Li2MnSiO4 (Fmm2) by DFT (PBEsol) -> largest atomic spin magnetic moment 4.336 μB
Cs2FCl (R-3m), neutral fluorine monovacancy, (0001) biaxial strain ε = -1.2% (indexed on the ordered crystal's axes), 28 atoms per cell, elemental reference states by SevenNet-l3i5 (machine-learned potential) -> E_f 3.94 eV
wurtz-stannite Li2CdSnS4, substitutional arsenic impurity at the sulfur site (site 2 of 3), 1 in every 16 substituted by DFT (PBE) -> ΔE_sub 2.17 eV
B20 RuGe, (0 0 1) face, 4.8 Å slab by DFT (PBEsol) -> E_vac − E_F 4.80 eV
Ga2AlAs3 (P1), neutral gallium monovacancy (site 4 of 4), cell size N_atoms = 24 by DFT (PBEsol) -> average outward breathing displacement of the defect's nearest neighbours -0.207 Å, greatest distance moved by any host atom 0.251 Å
AuGaTe2 (P3m1) by PET-OMat-S (machine-learned potential) -> shear modulus (VRH average) 8.64 GPa, E_VRH 24.22 GPa, C11 57.03 GPa, C12 47.70 GPa, C13 23.06 GPa, C33 68.45 GPa
rocksalt ScN (Fm-3m), (0 0 1) face, 8.9 Å slab by PBE+rVV10L (remark: doubtful: it includes the strain energy of another functional's geometry) -> surface formation energy 1.41 J m-2
CoAgAl2 (P4/mmm) by PET-OMat-S (machine-learned potential) (remark: without LO-TO splitting) -> maximum zone-center phonon frequency (no LO-TO splitting) 351 cm-1
ordered Zr0.25Ti0.75O2 (Cm), neutral titanium monovacancy (site 3 of 3), pure-element reservoirs, 36-atom supercell by PW91 (remark: doubtful: it includes the strain energy of another functional's geometry) -> E_f 15.44 eV
Pd (Fm-3m), (110) surface, 12.3 Å film by DFT-LDA -> electronic DOS in a window of about ±0.2 eV centered on the Fermi energy 2.270 states/eV per atom
KMg3ZnAsO3 (Amm2), substitutional silicon impurity at the arsenic site, 1 in every 4 substituted by DFT (PBE) -> computed energy gap between occupied and unoccupied states 0.132 eV
hexagonal ZnS by DFT (PBE) -> ω_max(Γ) of the simulation cell 322.9 cm-1
ordered Ga0.5Al0.5Sb0.5As0.5 (Cm) by PET-MAD-S 1.6 (machine-learned potential) -> cell volume per atom 25.8 A^3/atom
rock-salt LuBi (Fm-3m), (001) surface, 12.3 Å film by r2SCAN meta-GGA -> electronic DOS in a window of about ±0.2 eV centered on the Fermi energy 0.089 states/eV per atom
ordered In0.5Ga0.5P0.5As0.5 (R3m), substitutional carbon impurity at the phosphorus site, 1 in every 7 substituted by DFT (PBE) -> computed largest energy gap near the Fermi level 0.218 eV, computed energy gap between occupied and unoccupied states 0.000 eV
pilsenite (Bi4Te3), substitutional phosphorus impurity at the tellurium site (3-fold site), 1 in every 12 substituted by PBE+D3(BJ) -> a-axis lattice constant 4.391 Å, cell length c 41.71 Å, mean distance between the dopant and its 3 nearest neighbours 2.767 Å, volumetric strain based on volume per atom -1.923 %
ordered Zr0.2Ti0.8N (C2/m), neutral nitrogen monovacancy (next to 6 Ti), pure-element reservoirs, 30-atom supercell by PET-OMAD-S (machine-learned potential) -> E_f 2.88 eV
InGa2P3 (Imm2), (0 1 0) face, 11.8 Å slab by DFT-LDA (remark: doubtful: it includes the strain energy of another functional's geometry) -> surface formation energy 0.98 J m-2
Al7InGa2P10 (Pm) by DFT (PBE) -> average distance from In to its 4 nearest neighbors 2.524 Å, average distance from Al to its 4 nearest neighbors 2.389 Å
ordered NiGe0.5Si0.5 (P21), (1 0 0) face, 13.7 Å slab by DFT (PBEsol) -> mean NN distance 2.339 Å, film thickness t from the outermost nuclear positions 12.60 Å, shortest interatomic distance d_min 2.240 Å
L12 Cu3Pt, (1 1 1) face, 8.5 Å slab by DFT (PBE) (remark: doubtful: it includes the strain energy of another functional's geometry) -> surface formation energy 1.33 J m-2
ordered AlSe0.5S0.5 (P63mc), two-dimensional structure, layer number N = 1 by PBE+D3(BJ) -> electron affinity χ 3.98 eV
ordered In0.25Ga0.75P (P3m1), (11-20) face, 9.9 Å slab by HSE06@PBE -> electron affinity χ 3.63 eV
MoSSe (Cm) by HSE06@PBE -> computed lowest direct band-gap energy E_dir 1.880 eV